Computed values

According to DFT-r2SCAN, a N atom occupying a P lattice site next to a Cd atom occupying a Ga lattice site (N_P–Cd_Ga) in cubic GaP (charge -1, atom: Cd with 1 N at 2.31 Å and 3 P at 2.53 Å, part of the defect) has a net Bader charge on Cd in the ground state of 0.71 e.

According to ωB97M-V without VV10//ωB97X-D3(BJ), gaseous Pt(CO)3(py) (name: tricarbonyl(pyridine)platinum) (remark: not checked against measurements) has a static isotropic electronic polarizability α_iso of 22.2 Å^3.

At the DFT-HSE06 level, Hg on Ge's site in rutile GeO2 (P42/mnm) (charge -1, spin 1/2, about D2h symmetry, nucleus: Ge with 6 O at 1.83 to 1.94 Å, 2.93 Å from the atom with the most spin, mean of 2 alike) (remark: the isotropic part lacks core polarization) shows a ⁷³Ge hyperfine principal value A1 (ordered by increasing magnitude) of 8.91 MHz, a germanium-73 hyperfine tensor eigenvalue with the middle absolute value of 9.35 MHz and a largest-magnitude principal value of the ⁷³Ge hyperfine tensor of 9.46 MHz.

At the DFT-r2SCAN level, a Zn atom (bonded to 4 O; 2.66 Å from the defect) at an O vacancy (charge +2; the missing O was bonded to 3 In and 1 Zn; nearest metals In at 2.5 Å, In at 2.6 Å, Zn at 2.7 Å, In at 2.9 Å and In at 3.4 Å) in amorphous oxide with a metal composition of In:Ga:Zn = 3:1:1 (remark: such values missed their lab check; a learned potential made the glass) shows a C_Q (e²qQ/h) of ⁶⁷Zn of -38.9 MHz and a quadrupolar asymmetry of 0.51.

According to HSE06 ΔSCF on r2SCAN+rVV10 geometries, a C atom (in a molecule with no bond to the surface; bonded to 3 H and N; one of 6 alike) of intact adsorbed SiH(NMe2)3 on α-cristobalite SiO2(101) with 2.4 OSiMe3 and 2.4 OH per nm² (coverage 0.61 per nm²) (remark: not checked against measurements; one of several forms of this termination) has a shift in carbon 1s binding energy from that of carbon bonded to 3 H and N in tris(dimethylamino)silane vapour of -0.80 eV.

According to DFT-r2SCAN, an In atom (bonded to 5 O; 3.18 Å from the defect) at an O vacancy holding two H (charge 0; as two H on metals; the missing O was bonded to 2 In and 2 Zn; nearest metals Zn at 1.9 Å, In at 2.4 Å, Zn at 2.6 Å, In at 2.8 Å and Zn at 3.0 Å) in amorphous In-Zn oxide (In:Zn = 1:2) (remark: not checked against measurements; a learned potential made the glass; with the core hole its sign may differ) has a ΔEB(In 1s, initial state) with respect to the pristine-film In average of 0.02 eV and an initial-state indium 1s core-electron binding energy minus that of the same atom without the defect of -0.07 eV.

At the RPBE//rev-vdW-DF2 level, the reaction N₂H₄* + I* → NH₂NH* + HI* on Mo(110) precovered with 5.3 I per nm² (slab area 1.12 × 10⁻¹⁴ cm² per cell) (remark: the layer rearranges into a higher form than its reference, and a lower one may exist; the barrier may be too high, as the path starts above the reactants' lowest state) shows an activation barrier with respect to the separately adsorbed reactants of 1.30 eV.

At the DFT-r2SCAN level, vacancy-assisted K migration in CuAl₂ (I4/mcm, No. 140) (substitutional on the Al site, paired with an Al vacancy, chemical potentials limited by the elemental phases or spontaneous vacancy formation, competing compounds neglected) (remark: this method missed its lab check; diffusion in real samples may be far faster) shows an Ea for diffusion, equilibrium cv, Cu-rich of 1.58 eV and an Ea for diffusion, equilibrium cv, Al-rich of 1.82 eV.

According to DFT (LDA), an antiparallel bilayer of GaSe-type AlSe on GaSe in AbbA AccA stacking (atomic planes listed from the bottom, A/B/C for anions, layers strained to share one in-plane unit cell) (remark: not checked against measurements) has an energy referenced to the AbbA BaaB stacking configuration of 52.69 meV per unit cell, an interlayer spacing d (between the facing atomic planes) of 3.826 Å and an electrostatic potential of the top vacuum region relative to the bottom one of 12.8 mV.

According to ωB97M-V/C-PCM//B3LYP-D4, the aqueous cleavage of the Si-O bond of Si(OSi(OH)3)2(OH)-OSi(OH)3 (a cluster model of SiO2) by H3PO4 (3 additional explicit water molecules, 1 M etchant, associative mechanism) (remark: this method missed its lab check) has a Δ‡G at 25 °C (greatest increase from the reactants or any preceding local minimum) of 69.4 kJ mol⁻¹ and a log10(k_Eyring/s⁻¹) per bond at 25 °C with 1 mol/L etchant of 0.6.

At the DFT-HSE06 level, a missing O atom next to a Ga atom occupying a Hf lattice site (v_O–Ga_Hf) in ordered Hf₀.₅Zr₀.₅O₂ (Pc, No. 7) (polar orthorhombic phase, Hf and Zr in alternate (001) planes, charge -2, spin 1/2, on the O site with 2 Hf and 1 Zr at a mean 2.11 Å, about C1 symmetry, nucleus: Zr with 7 O at 2.04 to 2.25 Å, 3.52 Å from the atom with the most spin) (remark: not checked against measurements) shows a quadrupole interaction constant eQV_zz/h for zirconium-91 of -19.5 MHz and a η_EFG of 0.51.

According to r2SCAN+rVV10, a surface Zn atom (bonded to 3 O, and to O of the adsorbate; level with the adsorbate-free surface's top heavy atom; one of 4 alike) beside the adsorbed product of the step Ti(OiPr)4 → Ti(OiPr)3* + OiPr* on clean wurtzite ZnO(101̄0) (adsorbate coverage of 0.75 per nm²) (remark: the product may have lower forms) has a smallest bond length d(Zn–O) of 1.87 Å, a d_max(Zn–O) of 2.01 Å and a substrate–adsorbate bond distance d(Zn–O) of 2.07 Å.